{"compound": "Si_i in amorphous Ni60Nb40", "system": "geometry-optimized from the largest cavities, site average", "method": "PBEsol on r2SCAN geometries", "remark": "the same calculation in r2SCAN missed its lab check; a learned potential made the glass; single hops understate the barrier to diffusion", "lowest single-hop migration barrier [eV]": 1.40}
{"compound": "an extra Ge atom in amorphous Ru37Ta37N26", "system": "relaxed from the largest voids, mean over sites", "method": "r2SCAN", "remark": "this method missed its lab check; a learned potential made the glass; other atoms move most in some hops; single hops understate the barrier to diffusion", "lowest single-hop migration barrier [eV]": 1.09, "E_sol(TS) of the lowest-barrier hop, ref. bulk Ge [eV]": 2.24}
{"compound": "Nb_i in amorphous Ta75Si25", "system": "geometry-optimized from the largest cavities, site average", "method": "PBEsol on r2SCAN geometries", "remark": "the same calculation in r2SCAN missed its lab check; a learned potential made the glass; some hops end in hardly any well; single hops understate the barrier to diffusion", "lowest single-hop migration barrier [eV]": 1.76, "E_sol(TS) of the lowest-barrier hop, ref. bulk Nb [eV]": 3.00}
{"compound": "an extra Re atom in amorphous Cu50Ta50", "system": "relaxed from the largest voids, mean over sites", "method": "RPBE on r2SCAN geometries", "remark": "the same calculation in r2SCAN missed its lab check; a learned potential made the glass; other atoms move most in some hops; single hops understate the barrier to diffusion", "lowest single-hop migration barrier [eV]": 1.15}
{"compound": "Pd_i in amorphous W2C", "system": "geometry-optimized from the largest cavities, site average", "method": "r2SCAN", "remark": "this method missed its lab check; a learned potential made the glass; the glass settled further at some sites; single hops understate the barrier to diffusion", "lowest single-hop migration barrier [eV]": 2.03}
{"compound": "K_i in amorphous W2C", "system": "geometry-optimized from the largest cavities, site average", "method": "r2SCAN", "remark": "this method missed its lab check; a learned potential made the glass; other atoms move most in some hops; single hops understate the barrier to diffusion", "lowest single-hop migration barrier [eV]": 2.97}
{"compound": "an extra Ga atom in amorphous Ru70Ta30", "system": "relaxed from the largest voids, mean over sites", "method": "RPBE on r2SCAN geometries", "remark": "the same calculation in r2SCAN missed its lab check; a learned potential made the glass; other atoms move most in some hops; single hops understate the barrier to diffusion", "lowest single-hop migration barrier [eV]": 1.42}
{"compound": "Sn_i in amorphous W36Si14N50", "system": "geometry-optimized from the largest cavities, site average", "method": "PBEsol on r2SCAN geometries", "remark": "the same calculation in r2SCAN missed its lab check; a learned potential made the glass; other atoms move most in some hops; some hops don't start from their lowest state; single hops understate the barrier to diffusion", "lowest single-hop migration barrier [eV]": 2.17}
{"compound": "Ge_i in amorphous Zr41Si11N48", "system": "geometry-optimized from the largest cavities, site average", "method": "RPBE on r2SCAN geometries", "remark": "the same calculation in r2SCAN missed its lab check; a learned potential made the glass; single hops understate the barrier to diffusion", "lowest single-hop migration barrier [eV]": 1.04}
{"compound": "Ge_i in amorphous Ta50Si20N30", "system": "geometry-optimized from the largest cavities, site average", "method": "PBEsol on r2SCAN geometries", "remark": "the same calculation in r2SCAN missed its lab check; a learned potential made the glass; the glass settled further at some sites; single hops understate the barrier to diffusion", "lowest single-hop migration barrier [eV]": 1.54, "E_sol(TS) of the lowest-barrier hop, ref. bulk Ge [eV]": 2.17}
{"compound": "Pd_i in amorphous Cu50Ta50", "system": "geometry-optimized from the largest cavities, site average", "method": "r2SCAN", "remark": "this method missed its lab check; a learned potential made the glass; single hops understate the barrier to diffusion", "lowest single-hop migration barrier [eV]": 1.36}
{"compound": "Na_i in amorphous Cu50Zr50", "system": "geometry-optimized from the largest cavities, site average", "method": "r2SCAN", "remark": "this method missed its lab check; a learned potential made the glass; single hops understate the barrier to diffusion", "lowest single-hop migration barrier [eV]": 1.11}
{"compound": "an extra K atom in amorphous Ta50Si20N30", "system": "relaxed from the largest voids, mean over sites", "method": "PBEsol on r2SCAN geometries", "remark": "the same calculation in r2SCAN missed its lab check; a learned potential made the glass; other atoms move most in some hops; single hops understate the barrier to diffusion", "lowest single-hop migration barrier [eV]": 1.94, "E_sol(TS) of the lowest-barrier hop, ref. bulk K [eV]": 5.12}
{"compound": "Pd_i in amorphous Ru80P20", "system": "geometry-optimized from the largest cavities, site average", "method": "RPBE on r2SCAN geometries", "remark": "the same calculation in r2SCAN missed its lab check; a learned potential made the glass; some hops don't start from their lowest state; single hops understate the barrier to diffusion", "lowest single-hop migration barrier [eV]": 1.05}
{"compound": "Mg_i in amorphous W50Si20N30", "system": "geometry-optimized from the largest cavities, site average", "method": "RPBE on r2SCAN geometries", "remark": "the same calculation in r2SCAN missed its lab check; a learned potential made the glass; the glass settled further at some sites; other atoms move most in some hops; some hops don't start from their lowest state; single hops understate the barrier to diffusion", "lowest single-hop migration barrier [eV]": 1.80, "E_sol(TS) of the lowest-barrier hop, ref. bulk Mg [eV]": 1.62}
{"compound": "Nb_i in amorphous ZrB2", "system": "geometry-optimized from the largest cavities, site average", "method": "RPBE on r2SCAN geometries", "remark": "the same calculation in r2SCAN missed its lab check; a learned potential made the glass; single hops understate the barrier to diffusion", "lowest single-hop migration barrier [eV]": 1.83, "E_sol(TS) of the lowest-barrier hop, ref. bulk Nb [eV]": 2.06}